Computed values

r²SCAN with HSE06 band edges run on Zn3BeSe4 (P-43m), Nd on Zn's site (remark: further charges may be stable; 4f levels left out) finished: (−/+) thermodynamic transition level above the valence band edge = 2.73 eV, (−/+) thermodynamic transition level below the conduction band edge = 0.26 eV
DFT-r2SCAN run on 2H delafossite CuAlO2 (21-30) surface, outermost layer CuO2, subsurface 2 Al finished: surface energy = 1.44 J m⁻²
r²SCAN with HSE06 band edges run on CuBSe2 (Pna21), Cr_Cu center (remark: further charges may be stable) finished: unpaired electron number in the q = +1 state = 4, unpaired electron number in the q = 0 state = 5
DFT-r2SCAN run on Na2CN2 (20-1) surface (C2/m), outermost layer N, subsurface Na finished: surface energy = 0.37 J m⁻²